| Formula | System | Theory | Remark | Mo 3d5/2 binding energy (referenced to the Fermi level, calibrated to one measured line) [eV] | ΔEB(Mo 3d5/2) relative to the substrate line [eV] |
|---|---|---|---|---|---|
| bare Mo(110) | surface Mo atom (bonded to 2 H and 10 Mo; 0.1 Å above the adsorbate-free surface's top heavy atom) beside intact adsorbed H2, coverage 0.89 per nm² | RPBE ΔSCF on r2SCAN+rVV10 geometries | at best metastable, as a reacted form is lower | 227.56 | -0.34 |